Calculated properties

| compound | theory | remark | lg(kf/s⁻¹) at 200 °C, site-normalised, unit coverages | lg(kf/s⁻¹) at 300 °C, site-normalised, unit coverages | lg(kf/s⁻¹) at 400 °C, site-normalised, unit coverages | log10 of the reverse rate constant in s⁻¹ at 300 °C, per site at unit coverages |
|---|---|---|---|---|---|---|
| the reaction Al(CH3)2Cl* + CuI* → Al(CH3)2ClI* + Cu* on Al/Cu-terminated θ-CuAl2(101) | harmonic transition-state theory on rev-vdW-DF2 | this method missed its lab check on barriers; only an estimate, as no saddle converged; further bonds break past the saddle | 6.4 | 7.3 | 8.0 | 11.1 |